Calculated properties

YRuZn2 (I4/mmm) / DFT-PBEsol (remark: without LO-TO splitting) / highest optical phonon frequency at Γ: 241 cm⁻¹
SrIrCuZn (R3m) / PET-MAD-S 1.6 (machine-learned potential) (remark: without LO-TO splitting) / highest optical phonon frequency at Γ: 237 cm⁻¹
TiRuPtAl (P4mm) / PET-OMat-S (machine-learned potential) (remark: without LO-TO splitting) / highest optical phonon frequency at Γ: 373 cm⁻¹
TiFeCuAl (F-43m) / PET-OMat-S (machine-learned potential) (remark: without LO-TO splitting) / highest optical phonon frequency at Γ: 305 cm⁻¹
Ge3SSeTe (Cm) / PET-OMat-S (machine-learned potential) (remark: without LO-TO splitting) / highest optical phonon frequency at Γ: 229 cm⁻¹
Nb8Sn (I4/mmm) / DFT-PBEsol (remark: without LO-TO splitting) / highest optical phonon frequency at Γ: 223 cm⁻¹
TaRuCo (P63/mmc) / DFT-PBEsol (remark: without LO-TO splitting) / highest optical phonon frequency at Γ: 268 cm⁻¹
Zr4Ag3 (I4/mmm) / EAM (force field) (remark: without LO-TO splitting) / highest optical phonon frequency at Γ: 194 cm⁻¹
Ti4VFe5 (P4/mmm) / DFT-PBEsol (remark: without LO-TO splitting) / highest optical phonon frequency at Γ: 375 cm⁻¹
ZrAuGa (F-43m) / PET-OMat-S (machine-learned potential) (remark: without LO-TO splitting) / highest optical phonon frequency at Γ: 188 cm⁻¹
Pb4SSeTe2 (C2/m) / DFT-PBEsol (remark: without LO-TO splitting) / highest optical phonon frequency at Γ: 165 cm⁻¹
SrMg4 (I4/m) / DFT-r2SCAN (remark: without LO-TO splitting) / highest optical phonon frequency at Γ: 294 cm⁻¹
Ca2Au2Zn (P4/mbm) / DFT-PBEsol (remark: without LO-TO splitting) / highest optical phonon frequency at Γ: 240 cm⁻¹
Fe2RhAu (I4/mmm) / PET-OMat-S (machine-learned potential) (remark: without LO-TO splitting) / highest optical phonon frequency at Γ: 222 cm⁻¹
Sc2NS (P63/mmc) / DFT-PBEsol (remark: without LO-TO splitting) / highest optical phonon frequency at Γ: 458 cm⁻¹
MgHg4SeTe4 (Imm2) / DFT-PBEsol (remark: without LO-TO splitting) / highest optical phonon frequency at Γ: 261 cm⁻¹
TaRh2Ni (I4/mmm) / MACE-MPA-0 (machine-learned potential) (remark: without LO-TO splitting) / highest optical phonon frequency at Γ: 194 cm⁻¹
V3W2Mo3 (Immm) / PET-OMAD-S (machine-learned potential) (remark: without LO-TO splitting) / highest optical phonon frequency at Γ: 292 cm⁻¹
SrInP (P4/nmm) / PET-OMat-S (machine-learned potential) (remark: without LO-TO splitting) / highest optical phonon frequency at Γ: 311 cm⁻¹
Hf2TaAu (P4/mmm) / PET-MAD-S 1.6 (machine-learned potential) (remark: doubtful: it relaxed to a cell whose proportions differ from the given one's by over 8%; without LO-TO splitting) / highest optical phonon frequency at Γ: 154 cm⁻¹
Ti3Mo2 (R-3m) / DFT-PBEsol (remark: without LO-TO splitting) / highest optical phonon frequency at Γ: 251 cm⁻¹
PdNiCu (I4mm) / DFT-PBEsol (remark: without LO-TO splitting) / highest optical phonon frequency at Γ: 252 cm⁻¹
MgIn2Ga2 (P4/mbm) / PET-MAD-S 1.6 (machine-learned potential) (remark: without LO-TO splitting) / highest optical phonon frequency at Γ: 222 cm⁻¹
Hf2AsP (P63/mmc) / DFT-PBEsol (remark: without LO-TO splitting) / highest optical phonon frequency at Γ: 390 cm⁻¹
Ca2Zn2SiGe (P-6m2) / DFT-PBEsol (remark: without LO-TO splitting) / highest optical phonon frequency at Γ: 313 cm⁻¹
Ag6Cu (R-3) / DFT-PBEsol (remark: without LO-TO splitting) / highest optical phonon frequency at Γ: 177 cm⁻¹
Y3Au2Ag3 (P-62m) / PET-OMat-S (machine-learned potential) (remark: without LO-TO splitting) / highest optical phonon frequency at Γ: 152 cm⁻¹
YZrAs (P4/nmm) / DFT-PBEsol (remark: without LO-TO splitting) / highest optical phonon frequency at Γ: 266 cm⁻¹
CoCu2 (Fm-3m) / DFT-PBEsol (remark: without LO-TO splitting) / highest optical phonon frequency at Γ: 260 cm⁻¹
Hf4PdCu (P4/mmm) / DFT-PBEsol (remark: without LO-TO splitting) / highest optical phonon frequency at Γ: 166 cm⁻¹
Nb5Ir4Rh (P4/mmm) / PET-MAD-S 1.6 (machine-learned potential) (remark: without LO-TO splitting) / highest optical phonon frequency at Γ: 256 cm⁻¹
Pb8Te (I4/mmm) / DFT-PBEsol (remark: without LO-TO splitting) / highest optical phonon frequency at Γ: 75 cm⁻¹